Computed values

formula & space group & case & functional & remark & result \\
\hline
surface step N$_{2}$H$_{4}$* + O* → NH$_{2}$NH* + OH* on an Ru(0001) slab carrying 5.9 preadsorbed O atoms per nm² & - & in-plane cell area 1.02 nm² & rev-vdW-DF2 & - & d$_{TS}$(N-H), breaking bond 1.36 Å; H–O distance in the transition state, forming bond 1.17 Å; TS imaginary mode frequency with a frozen slab (absolute value) 913 cm^-1; net Bader charge of the adsorbate at the transition state -0.64 e; ZPE correction to the forward barrier -0.15 eV \\
bare W(110) & - & reaction Mo(CO)6 → Mo(CO)5* + CO* at a full inhibitor layer of acetylacetone (enol) (bound by Hacac → C5H7O2* + ½ H2; 2.7 per nm²), less one molecule per cell,, 1.48 nm² cell, gas at 10 Pa & transition-state theory on r2SCAN+rVV10 & not checked against measurements; with estimated vibrations & E$_{a}$(from adsorbed state, 250 °C) in the Arrhenius rate law 0.55 eV; log10 A (s⁻¹), reaction from the adsorbed state, 250 °C 13.1; log10 k$_{fwd}$ (k$_{fwd}$ in s⁻¹, adsorbed reactant) at 250 °C 7.8; log10(k_−1/s⁻¹) for the reverse step at 250 °C 12.5; log10 of the forward turnover frequency in s⁻¹ at 250 °C, neglecting the reverse reaction 4.2 \\
neutral Xe atom interacting with a neutral Hg atom in vacuum & - & lowest electronic state found, unrestricted calculation & scalar-relativistic r2SCAN & - & total spin squared ⟨S²⟩ at an interatomic distance of 0.9 Å 0.05; total spin squared ⟨S²⟩ at an interatomic distance of 1 Å 0.00; total spin squared ⟨S²⟩ at an interatomic distance of 1.1 Å 0.00; total spin squared ⟨S²⟩ at an interatomic distance of 1.2 Å 0.00; total spin squared ⟨S²⟩ at an interatomic distance of 1.3 Å 0.00; total spin squared ⟨S²⟩ at an interatomic distance of 1.4 Å 0.00 \\
porous organosilicate glass (SiCOH) with a CH3:Si ratio of 2:3 (Si$_{27}$C$_{18}$O$_{45}$H$_{54}$ model) & - & one Kr atom, lowest-energy interstitial site of one cell, centre 3.13 Å from the nearest pristine host atom, shortest contact with the host Kr···H 3.15 Å & r2SCAN on r2SCAN+rVV10 geometries & not checked against measurements; the glass is a bond-switching model & solution energy (relative to the free gas, negative if bound) -0.06 eV \\
reaction Al(CH3CH(CH2)CH3)3* + Ti(N(CH3)2)2Cl2* → Al(CH3CH(CH2)CH3)3Cl* + Ti(N(CH3)2)2Cl* on Al-terminated Al3Ti(110) & - & - & RPBE//rev-vdW-DF2 & this method puts whole depositions too far uphill & surface reaction energy ΔE, each adsorbate in its own cell -0.46 eV \\
nickel monoaluminide (NiAl) & No. 221 & freestanding 3.04 nm (110) film, slab of 15 atomic layers, ordered H adlayer (8.6 atoms/nm²) on the top surface, 300 K, transport along [001], projected onto atomic spheres & r2SCAN meta-GGA & - & relative contribution of atomic layer 6 from the top (aluminum and nickel) to the ballistic conductance 6.7 %; relative contribution of atomic layer 7 from the top (aluminum and nickel) to the ballistic conductance 6.6 %; relative contribution of atomic layer 8 from the top (aluminum and nickel) to the ballistic conductance 6.7 %; relative contribution of atomic layer 9 from the top (aluminum and nickel) to the ballistic conductance 6.8 %; relative contribution of atomic layer 10 from the top (aluminum and nickel) to the ballistic conductance 6.7 %; relative contribution of atomic layer 11 from the top (aluminum and nickel) to the ballistic conductance 6.3 % \\
otherwise hydrogen-covered silicon (110) face & - & band of the Si-B stretch of BH2 bonded to Si (mixed with the motion of the slab's own bonds; one mode per cell) at the reacting site after the step BH3(g) → BH2* + H* (at two bonded surface atoms (bare Si and bare Si)), in-plane cell area of 1.3 nm² & DFT (PBEsol) & the product may have lower forms & harmonic wavenumber 707 cm^-1 \\
OCFO/Cu(111) & - & - & rev-vdW-DF2 & - & smallest bond length between O of the adsorbate and Cu of the surface 2.01 Å; O-C bond length of the adsorbed species 1.25 Å; C-F bond length of the adsorbed species 1.35 Å \\
Mo(NH)F$_{5}$* on the Mo/N-terminated β-Mo$_{2}$N(001) surface & - & - & rev-vdW-DF2 & - & shortest Mo(adsorbate)–Mo(surface) bond length 3.06 Å; smallest bond length between F of the adsorbate and Mo of the surface 2.02 Å; smallest bond length between N of the adsorbate and Mo of the surface 2.06 Å; d$_{max}$(Mo-F) within the adsorbate 2.24 Å; Mo-N bond length of the adsorbed species 1.85 Å; N-H bond length of the adsorbed species 1.03 Å \\
sinoite (disilicon dinitride oxide) & - & point defect B$_\text{Si}$, charge 0, spin 1/2, about C1 symmetry, nucleus: O with 1 B at 1.45 Å and 1 Si at 1.62 Å, 2.45 Å from the atom with the most spin & DD-PBE0 on HSE06 geometries & - & ¹⁷O isotropic hyperfine coupling constant -19.7 MHz; ¹⁷O anisotropic HFCC A$_{aniso}$ (A∥ = A$_{iso}$ + 2A_aniso) -6.61 MHz; oxygen-17 quadrupole coupling constant (QCC) -6.60 MHz; local spin population from Voronoi analysis 0.036 electrons \\
CH$_{2}$C(CH$_{2}$)NC(CH$_{3}$)NC(CH$_{2}$)CH$_{2}$ adsorbed on δ-Ni$_{2}$Si(100) (b < a < c setting) with Ni termination & - & - & r2SCAN+rVV10//rev-vdW-DF2 & the same calculation in rev-vdW-DF2 missed its lab check & formation energy referenced to gas-phase CH$_{4}$, NH$_{3}$ and H$_{2}$ 8.26 eV \\
gaseous VMe4 & - & name: tetramethylvanadium & ωB97X-D3(BJ) & - & distance from central V to ligand C 2.005 Å; smallest angle subtended at vanadium by two bonded carbon atoms 106 °; largest angle subtended at V by two C atoms 111 ° \\
amorphous Al$_{2}$O$_{3}$ with 7.2 F atoms/nm² & - & surface Al atom (bonded to 2 F and 2 O; 2.4 Å below the surface's top heavy atom) & r2SCAN+rVV10 & one small patch, and a learned potential made the glass; the surface is metastable, as it has a lower form & Al-F bond length (min) 1.63 Å; longest Al–F bond length 1.78 Å; Al-O bond length (min) 1.77 Å; longest Al–O bond length 1.79 Å \\
clean molybdenum (110) surface & - & reaction Hf(NMe2)4 → C8H23HfN4* + H* (by C-H scission; Hf(NMe2)4 = tetrakis(dimethylamido)hafnium) at a full inhibitor layer of pyridine (bound by pyridine → C5H4N* + ½ H2; 4.6 per nm²), A = 1.54 nm² per cell & rev-vdW-DF2//r2SCAN+rVV10 & not checked against measurements; a product has no bond to the surface, and might desorb & ΔE, separated reactants → adsorbed products 0.38 eV \\
a-InGaZnO$_{4}$ cooled at a rate of 270 × 10¹² K/s & - & O atom (neighbours Ga at 1.84 Å (which has 4 O), Ga at 1.91 Å (4 O), Ga at 1.96 Å (4 O)), quenched sample no. 3, free of defects & r2SCAN meta-GGA & not checked against measurements; a learned potential made the glass & O 1s binding energy shift in the initial-state approximation, relative to the O mean in the pristine film 0.91 eV \\
Ag/TiC(100) (single adatom, bare surface) & - & without surface reaction & DFT (PBEsol) & the same calculation in r2SCAN+rVV10 missed its lab check & atomic binding energy to the surface, referenced to the atom in vacuum (positive if bound) 1.82 eV \\